DFT results

Au₂InCuSb₂ (R3m) | GGA-PBEsol | volumetric mass density 10.06 g/cm3 | ⟨d_NN⟩ 2.708 Å | unit-cell parameter a 4.523 Å | length of lattice vector c 22.80 Å | mean bond length between the Cu site and its 4 nearest neighbours 2.759 Å
Ta2WMoP4 (P3m1) | r²SCAN | volumetric mass density 10.55 g/cm3 | ⟨d_NN⟩ 2.483 Å | unit-cell parameter a 3.267 Å | length of lattice vector c 13.03 Å | mean bond length between the P site and its 6 nearest neighbours 2.493 Å
ordered PtSi₀.₅Ge₁.₅ (Pm) | r²SCAN | volumetric mass density 10.20 g/cm3 | ⟨d_NN⟩ 2.448 Å | unit-cell parameter a 5.732 Å | length of lattice vector b 2.920 Å | length of lattice vector c 6.185 Å | interaxial angle β in the conventional cell 90.93 degrees
Ga₅AlP₆ (Pmm2) | r²SCAN | volumetric mass density 3.826 g/cm3 | ⟨d_NN⟩ 2.361 Å | unit-cell parameter a 3.859 Å | length of lattice vector b 11.58 Å | length of lattice vector c 5.455 Å | mean bond length between the P site and its 4 nearest neighbours 2.363 Å
LaCuAu₂ (I4/mmm) | r²SCAN | volumetric mass density 11.51 g/cm3 | ⟨d_NN⟩ 3.035 Å | unit-cell parameter a 4.955 Å | length of lattice vector c 7.010 Å | mean bond length between the Cu site and its 12 nearest neighbours 3.191 Å
ordered Al₀.₆In₀.₄P₀.₈Sb₀.₂ (P1) | HSE | volumetric mass density 3.853 g/cm3 | ⟨d_NN⟩ 2.437 Å | unit-cell parameter a 5.781 Å | length of lattice vector b 7.039 Å | length of lattice vector c 7.057 Å | average distance from In to its 4 nearest neighbors 2.588 Å
Nb2S5 (C2/m) | GGA-PBEsol | volumetric mass density 3.163 g/cm3 | ⟨d_NN⟩ 2.259 Å | unit-cell parameter a 14.54 Å | length of lattice vector b 4.617 Å | length of lattice vector c 5.415 Å | interaxial angle β in the conventional cell 90.56 degrees
InAl4P2Sb3 (Cm) | HSE | volumetric mass density 4.108 g/cm3 | ⟨d_NN⟩ 2.512 Å | unit-cell parameter a 13.87 Å | length of lattice vector b 4.208 Å | length of lattice vector c 10.33 Å | interaxial angle β in the conventional cell 119.4 degrees
BaIrZn3 (I4mm) | r²SCAN | volumetric mass density 8.014 g/cm3 | ⟨d_NN⟩ 2.653 Å | unit-cell parameter a 4.704 Å | length of lattice vector c 9.845 Å | mean bond length between the Ir site and its 5 nearest neighbours 2.497 Å
AlVO4 (C2/m) | HSE | volumetric mass density 3.591 g/cm3 | ⟨d_NN⟩ 1.720 Å | unit-cell parameter a 9.612 Å | length of lattice vector b 8.620 Å | length of lattice vector c 6.685 Å | interaxial angle β in the conventional cell 108.6 degrees
SrMg₂InGe (I4mm) | r²SCAN | volumetric mass density 4.217 g/cm3 | ⟨d_NN⟩ 2.889 Å | unit-cell parameter a 4.577 Å | length of lattice vector c 12.17 Å | mean bond length between the Ge site and its 5 nearest neighbours 2.763 Å
CsRb₃AuICl₂ (Pm) | r²SCAN | volumetric mass density 3.788 g/cm3 | ⟨d_NN⟩ 3.400 Å | unit-cell parameter a 8.528 Å | length of lattice vector b 4.935 Å | length of lattice vector c 8.624 Å | interaxial angle β in the conventional cell 108.7 degrees